{"compound": "amorphous SiO₂ with 4.1 OH/nm²", "system": "bis(ethylcyclopentadienyl)ruthenium adsorbed on a full inhibitor layer of (dimethylamino)trimethylsilane (bound by SiMe3(NMe2) + H* → SiC3H9* + C2H7N; 2.8 per nm²), 1.45 nm² supercell", "method": "HSE06-D3(BJ)//r²SCAN+rVV10", "remark": "not checked against measurements; one patch of a glass that a learned potential made; the slab has a lower form", "adsorption energy of the intact molecule, negative when bound [eV]": -0.69}
{"compound": "a-Si₃N₄ with an areal density of 4.3 per nm² for NH₂ and 4.3 per nm² for NH", "system": "tricarbonyl(2,3-dimethylbutadiene)ruthenium adsorbed on a full inhibitor layer of acetylacetone (enol) (bound by Hacac + NH2* → C5H7O2* + NH3; 3.4 per nm²), 1.16 nm² supercell", "method": "optB88-vdW//r²SCAN+rVV10", "remark": "not checked against measurements; one patch of a glass that a learned potential made; the slab has a lower form", "adsorption energy of the intact molecule, negative when bound [eV]": -0.77}